Simulation summary

GGA-PBEsol gives the Si-doped Σ7(111) twist grain boundary in fcc Cu (one solute atom per 1.16 nm²) (remark: the same calculation in r2SCAN missed its lab check) an E$_{seg}$,min (from a bulk Cu substitutional site, negative if bound) of -0.12 eV.
r²SCAN predicts that chromium at the coincidence-lattice interface of copper (111) with the nitrogen-terminated (0001) face of WC-type TaN (substituting for Cu 2.9 Å from the interface plane, one solute atom per 0.66 nm², matched at 4:3 surface cells, rotated by 30°, TaN strained by -0.6% and -0.6%) (remark: not checked against measurements; an idealized interface, with no sites tried inside the TaN; the two sides sheared, so it depends on the coverage) has a ΔE$_{seg}$ (bulk Cu substitutional reference, negative = exothermic segregation) of 0.04 eV.